First-principles data

## InGaZnO4 with an amorphous structure, O atom (bonded to 2 In, 1 Ga and 1 Zn; 3.67 Å from the defect) at interstitial H (charge -1; as a hydroxyl; nearest metals Ga at 2.6 Å, Zn at 2.6 Å, Zn at 2.8 Å, In at 2.9 Å and In at 3.1 Å)
LAK on r2SCAN geometries results
remark: such values missed their lab check; a learned potential made the glass; metals trap two of the electrons, and in HSE06 such forms are almost never as stable as charge +1
oxygen-17 quadrupolar coupling C_Q: 3.80 MHz